Simulation summary

MnCo2Al (Fm-3m), Sb substituting for Mn, 1 in 8; DFT-PBEsol; substitution energy 0.72 eV
trigonal TaW3Mo2N6 (P3m1); SevenNet-0 (machine-learned potential); bulk modulus 251 GPa
orthorhombic La2Au4Ga3Al (C222), Ag_Au (site 2 of 3), 1 in 12; hybrid DFT (HSE06); substitution energy 0.60 eV
hexagonal SrAuSi (P-6m2), Cd_Au, 1 in 8; hybrid DFT (HSE06); density of states within about 0.4 eV of the Fermi level 0.406 states/eV per atom
Ba3IrO6, thin film exposing the (010) face, about 12 Å thick (on the ordered crystal's own axes), with S for the outermost O; hybrid DFT (HSE06); ionization energy 4.59 eV
Mg2Zn2S3Te (P3m1), neutral Zn interstitial, 32-atom cell; PBEsol+D3(BJ) (remark: doubtful); net spin moment of the cell 0.000 μB; largest spin moment on one atom 0.000 μB
tetragonal LuFe2Si2 (I4/mmm), (100) surface plane, 3.9 Å film; DFT-PBEsol; net magnetic moment 0.62 μB/atom
PdAl3 (P21/m), Cd substituting for Al (3-fold site), 3.33% Cd; hybrid DFT (HSE06); density of states within about 0.4 eV of the Fermi level 0.216 states/eV per atom